When AcSBr (space group P4/nmm) (uniaxial strain ε = -2.4% along [001]) is calculated with r2SCAN meta-GGA, the lattice constant a is 5.153 angstrom, the c-axis lattice parameter is 7.163 angstrom, the mass density is 5.919 g/cm3, the average nearest-neighbour interatomic distance is 3.087 angstrom, the minimum first-shell distance around S is 2.963 angstrom and the maximum first-shell S–neighbour separation r_max is 2.963 angstrom.